DFT results

Compound; Space group; System; Theory; Remark; Result
AuCu4Ru; Pmmm, no. 47; -; GGA-PBEsol; -; DOS near E_F (about ±0.2 eV) 0.647 states/eV per atom
Cu2PdTe6; P-31m, no. 162; +1% biaxial strain in the (0001) plane; DFT-LDA; -; DOS near E_F (about ±0.2 eV) 0.539 states/eV per atom
Be2Ge; Fm-3m, no. 225; -; GGA-PBEsol; -; DOS near E_F (about ±0.2 eV) 0.097 states/eV per atom
VAu; P21/m; -; mBEEF; doubtful; "DOS near E_F (about ±0.2 eV) 0.743 states/eV per atom; average Fermi velocity 3.300 10⁵ m/s"